Crystal, Symmetry, Case, Method, Result, measured
orthorhombic Ge₂ZrNbO₆, Pmm2, -, DFT (LDA), average DOS within approximately ±0.2 eV of the Fermi level 0.221 states/eV per atom, -
ZrNb2N3, P-3m1, -, DFT-PBEsol, average DOS within approximately ±0.2 eV of the Fermi level 0.404 states/eV per atom, -
orthorhombic InBPBi, Pmm2, -, revTPSS, average DOS within approximately ±0.2 eV of the Fermi level 0.470 states/eV per atom; average Fermi velocity 6.781 10⁵ m/s, -
hexagonal CdIn₂SnO₆, P6̄m2, cell parameters taken from CdIn₂GeO₆, DFT-r2SCAN, average DOS within approximately ±0.2 eV of the Fermi level 0.099 states/eV per atom, -
cubic CoFe, Pm3̄m, uniaxial strain ε = +1% along [111], WC, average DOS within approximately ±0.2 eV of the Fermi level 0.747 states/eV per atom; spin polarization P close to the Fermi level -62.83 %; largest local magnetic moment (spin contribution) 2.720 μB, unstrained CoFe (Pm-3m): ordered moment 2.9 μB (for Fe)
rhombohedral ordered Zr₀.₂₅Ti₀.₇₅N, R3̄m, ε_biax = +1.6% in the (0001) plane, DFT-PBEsol, average DOS within approximately ±0.2 eV of the Fermi level 0.403 states/eV per atom; E_strain 7.684 meV atom⁻¹; avg. in-plane stress (+ = tension) 7.800 GPa, -
BiRuAl2S6, R3, at 5 GPa, DFT-PBEsol, average DOS within approximately ±0.2 eV of the Fermi level 0.464 states/eV per atom, -
CoCuTe3, C2/m, +2% biaxial strain in the (001) plane, rev-vdW-DF2, average DOS within approximately ±0.2 eV of the Fermi level 0.834 states/eV per atom; spin polarization P close to the Fermi level -25.30 %; largest local magnetic moment (spin contribution) 0.744 μB; E_strain 5.964 meV atom⁻¹; avg. in-plane stress (+ = tension) 2.014 GPa, -